- hydroxylated hexagonal La₂O₃(0001) at a coverage of 10.0 OH per nm², band of the Hf-O stretch of O bonded to Hf and three La (mixed with the skeletal bend at La bonded to eight O; one mode per cell) at the reacting site after the step O-HfCl3* + H2O → O-HfCl2(OH)* + HCl (earlier: HfCl4 binds at O-H and loses Cl as HCl), cell area 1.2 nm²: GGA-PBEsol (remark: such values missed their lab check in r2SCAN+rVV10; one of several forms of this termination; the product may have lower forms) harmonic wavenumber 642 cm-1
- α-cristobalite SiO2(101) with 4.9 single silanols per nm², band of the bend of OH bonded to Si (mixed with the Si-O stretch of OH bonded to Si; motion of the slab's own bonds; 2 modes per cell) at the reacting site before the step O-H* + HfBr4 → O-HfBr3* + HBr, 1.6 nm² cell: GGA-PBEsol (remark: such values missed their lab check in r2SCAN+rVV10) harmonic wavenumber (intensity-weighted mean) 992 cm-1
- bixbyite In₂O₃, fluorine–carbon defect pair (F_O–C_O), charge -1, C1 symmetry, local vibrational mode: the 3rd highest of 3, in a phonon gap: PBEsol at r²SCAN's lattice (remark: its lab check passed, but had no case like this) harmonic wavenumber 270 cm-1
- bare (0001)-oriented Ru, band of the skeletal bend at CH bonded to two C and Ru (mixed with the bend of CH bonded to two C and Ru; skeletal bend at Ru bonded to two C and 9 Ru; the 2nd highest in wavenumber of 3 such; one mode per cell) at the reacting site after the step RuCp2 → Ru(C5H5)* + C5H5*, cell area 1.0 nm²: GGA-PBEsol (remark: such values missed their lab check in r2SCAN+rVV10; the product may have lower forms) harmonic wavenumber 734 cm-1